Calculated properties

crystal; space group; functional; remark; enthalpy of formation [eV atom⁻¹]
cubic Ba₂InAsO₆; Fm3̄m, no. 225; OFR2; -; -2.2
orthorhombic PtCuAsS₂; Cmc2₁, no. 36; HSE06 hybrid DFT; doubtful: it includes the strain energy of another functional's geometry; -0.5
Ti6AgAu; Pm-3; DFT (PBEsol); -; -0.2
trigonal ScAl₅N₆; P31m, no. 157; HSE06 hybrid DFT; doubtful: it includes the strain energy of another functional's geometry; -1.6
BeHg2Zn2Te5; R3m; PET-OMat-S (machine-learned potential); -; -0.3
cubic MgTiRhAl; F4̄3m, no. 216; WC; -; -0.6
tetragonal Ba₃Lu₂O₆; I4/mmm, no. 139; SCAN+rVV10; doubtful: it includes the strain energy of another functional's geometry; -3.4
tetragonal TiPd₄; I4/m, no. 87; HSE06 hybrid DFT; doubtful: it includes the strain energy of another functional's geometry; -0.6
rhombohedral AuIrS₂; R3̄m, no. 166; HSE06 hybrid DFT; -; -0.5
rhombohedral LiAgPb₂Cl₆; R3, no. 146; r2SCAN meta-GGA; -; -1.4
SrBiAs; Cmcm; optB86b-vdW; doubtful: it includes the strain energy of another functional's geometry; -0.7
cubic ScAlRh₂; Fm3̄m, no. 225; RPA@r2SCAN; -; -1.1
SnCd2Te3; Ama2; DFT (PBEsol); -; -0.3
tetragonal Fe₄Al₃GaGe₄; I4mm, no. 107; SCAN; doubtful: it includes the strain energy of another functional's geometry; -0.2
trigonal Ti₃Se₅Te; P3m1, no. 156; BEEF-vdW; -; -1.0
HfZrS2Se2; C2/m; rev-vdW-DF2; doubtful: it includes the strain energy of another functional's geometry; -1.5